Simulation summary

Calculations on one Mg atom on a free-standing octahedral (1T) PtSe₂ monolayer missing one Se atom from the upper face and a nearest Se atom from the lower face with rev-vdW-DF2 on r2SCAN+rVV10 geometries (remark: the same calculation in r2SCAN+rVV10 missed its lab check) yield a binding energy at the global-minimum site with respect to the free atom, positive if bound of 2.66 eV, a penetration transition-state energy vs. free atom of -1.61 eV, a lowest-energy-site energy with respect to an adatom on the pristine monolayer of -1.95 eV and a transition-state energy of through-layer migration, adatom on the pristine layer as reference of -0.90 eV.
With ωB97M-V//ωB97X-D3(BJ), we obtain for gaseous ZrCpMe⁻ (quartet, anion of: (cyclopentadienyl)(methyl)zirconium) (remark: a ground state's spin is unsure) an electronic spin-state splitting E_doublet − E_quartet of -0.14 eV.
Calculations on cation-deficient wurtzite Al₀.₇₅Sc₀.₂₅N with 4.17% of cation sites vacant to compensate Si on 12.5% of cation sites (stress-free, one quasi-random Al28Sc12Si6N48 cell, single domain) with HSE06 hybrid DFT (remark: the same calculation in r2SCAN+rVV10 missed its lab check) yield a d33 of 13.7 pm/V, a d31 of -4.6 pm/V, a d15 of -2.1 pm/V and a d33,f with in-plane substrate clamping, along c of 9.37 pm/V.
With detailed balance with unit sticking on rev-vdW-DF2, we obtain for AlH2Cp adsorbed on Al-terminated RuAl(100) (remark: this method missed its lab check on binding energies) a log10 of the thermal desorption rate constant k_des in s⁻¹ at 200 °C of -7.5, a log10 of the thermal desorption rate constant k_des in s⁻¹ at 300 °C of -3.0 and a log10 of the thermal desorption rate constant k_des in s⁻¹ at 400 °C of 0.1.
With rev-vdW-DF2, we obtain for an ordered monolayer of the alkyne C12H5F17 (R-C≡CH → RCC* + ½ H2, R = 1H,1H,2H,2H-perfluorodecyl) on pristine W(110) (remark: not checked against measurements; a small difference, which magnifies errors) a grafting energy per additional molecule between grafting densities of 2.36 and 2.83 nm⁻² (negative = favourable) of -4.1 eV and a grafting energy per additional molecule between grafting densities of 2.83 and 3.54 nm⁻² (negative = favourable) of -5.3 eV.
With LAK on r2SCAN geometries, we obtain for heavily silicon-doped β-Ga₂O₃ (C2/m) with dopants occupying 8.33% of the gallium sites (3.2×10²¹ atoms/cm³) (periodic array of neutral dopants, site beside 4 O, at the undoped r2SCAN lattice, no spin-orbit coupling) (remark: not checked against measurements) a height of the Fermi level above the conduction band bottom of 1.836 eV.
With PBE0-D3(BJ)//ωB97X-D3(BJ), we obtain for the gas-phase ion-pair formation e⁻ + B(O)Me → BO⁻ + CH3⁺ + e⁻ (remark: not checked against measurements) a thermodynamic threshold (T = 0 K) of 12.45 eV.
Calculations on the reaction Mo(PhEt)2 → Mo(PhEt)* + PhEt (Mo(PhEt)2 = bis(ethylbenzene)molybdenum) at a full inhibitor layer of acetylacetone (enol) (bound by Hacac + NH2* → C5H7O2* + NH3; 3.4 per nm²) on non-crystalline Si₃N₄ with 4.3 surface NH₂ and 4.3 surface NH per square nanometer (1.16 nm² cell, gas at 10 Pa) with transition-state theory on rev-vdW-DF2//r2SCAN+rVV10 (remark: not checked against measurements; from a constrained structure, not a true saddle; its edge-sharing tetrahedra may be unusually reactive; its electronic state is in doubt; one patch of a glass that a learned potential made; the slab has a lower form; with estimated vibrations) yield a log10 of the surface reaction rate constant relative to the adsorbed state, k in s⁻¹, T = 250 °C of -66.7.